Calculated properties

Task: estimate the harmonic transition-state theory on rev-vdW-DF2 result for AlHCl₂(a) → AlHCl(a) + Cl(a) on the Al-terminated (100) face of RuAl (remark: this method missed its lab check on barriers).
Answer: log₁₀ of the forward rate constant k_f (s⁻¹) at 200 °C 6.7, log₁₀ of the forward rate constant k_f (s⁻¹) at 300 °C 7.8, log₁₀ of the forward rate constant k_f (s⁻¹) at 400 °C 8.5, log10(k_rev/s⁻¹) at 300 °C, per site at unit coverages 10.2 and log10 of the reactive sticking probability at 300 °C 0.0

Task: estimate the HSE06 result for a vanadium substituent on the W sublattice of unsupported monolayer 2H-WTe₂ (remark: depends on the cell's size; such values missed their lab check).
Answer: (0/+) thermodynamic transition level above the valence band edge -0.11 eV, (0/+) thermodynamic transition level below the conduction band edge 1.64 eV and absolute (+1/0) transition level (vacuum level = 0) -5.11 eV

Q: What does PBE0-D3(BJ) give for the gas-phase reaction MoCl(OH)4 → Mo(OH)4 + Cl?
A: The initial-state Mo-Cl bond length for the ligand that is lost is 2.413 Å, the summed Wiberg-Mayer bond order to the departing ligand is 0.58, the inverse compliance constant of the breaking bond is 131 N/m, the Bader charge of the leaving ligand in the reactant is -0.67 e and the bond snapping energy (electronic, unrelaxed fragments) is 390 kJ/mol.

Task: estimate the transition-state theory on optB88-vdW//r²SCAN+rVV10 result for the reaction Ru(tmm)(CO)3 → Ru(tmm)(CO)2* + CO* (Ru(tmm)(CO)3 = tricarbonyl(trimethylenemethane)ruthenium) at a full inhibitor layer of C6H6 (bound by C6H6 → C6H6*; 2.5 per nm²) on bare ruthenium(0001) (in-plane cell area 1.57 nm², pressure of the gas 10 Pa) (remark: not checked against measurements; from a constrained structure, not a true saddle; includes a rearrangement of the surface; the inhibitors move aside, over an unknown barrier; the top may be a constrained point on the way into the layer; with estimated vibrations).
Answer: common logarithm of the net per-site reaction rate in s⁻¹ at 150 °C, competition from other reactions ignored -9.1, common logarithm of the net per-site reaction rate in s⁻¹ at 250 °C, competition from other reactions ignored -7.6 and common logarithm of the net per-site reaction rate in s⁻¹ at 350 °C, competition from other reactions ignored -6.4